DFT results

PBE predicts that monoclinic AgMo6Te6 in C2/m has a net magnetic moment of 0.0 μB/atom.